{"formula": "Ca2SiF8", "sg": "C2/m", "xc": "r2SCAN", "G [GPa]": 24.2, "tensile modulus [GPa]": 65.8, "lateral contraction ratio ν": 0.36, "D_calc [g cm⁻³]": 3.21, "incompressibility K [GPa]": 76.5, "universal elastic anisotropy index": 30}